Computed values

r²SCAN+rVV10 shifted to the HSE06 gap gives C8H10O4 (P-1, triclinic) an Abbe number Vd of 9.6.

r²SCAN gives the 193Ir Mössbauer spectrum of CaGa6Ir (P4/mmm, tetragonal) an iridium quadrupole splitting Δ of 0.15 mm/s.

r²SCAN predicts that Ir2TaZr (Pmma, orthorhombic) has a ηQ(Ta) of 0.23.

r²SCAN predicts that AgPdPt2 (R-3m, rhombohedral) has a Vzz at the Pd nucleus of -0.64 ×10²¹ V/m², a magnitude of the Pd quadrupole coupling constant of 10.3 MHz, a highest nuclear quadrupole resonance frequency of palladium of 3.09 MHz, a Vzz at the Pt nucleus of -7.79 ×10²¹ V/m² and a ηQ(Pt) of 0.00.

r²SCAN+rVV10 and r²SCAN predicts that ordered CdTe0.8S0.2 (R3m, rhombohedral) has a polaron-renormalized hole effective mass of 0.76 m_e.

r²SCAN+rVV10 gives Au2Ba5O2 (C2/m, monoclinic) a Vzz at the Au nucleus of 13.2 ×10²¹ V/m², a ηQ(Au) of 0.77, a magnitude of the Au quadrupole coupling constant of 175 MHz and a highest nuclear quadrupole resonance frequency of gold of 95.6 MHz.

r²SCAN gives the 189Os Mössbauer spectrum of B2GdOs (Pnma, orthorhombic) a δ(Os) relative to the ¹⁸⁹Ir source of -0.06 mm/s, an e²qQ for Os of 13.54 mm/s, a Vzz at the Os nucleus of 19.0 ×10²¹ V/m² and a ηQ(Os) of 0.66.

r²SCAN predicts that AgBi2RuO6 (R3) has a root mean square atomic displacement (O, ∥ c, 298 K) of 0.114 angstrom and a u_rms,⊥c(O, 298 K) of 0.109 angstrom.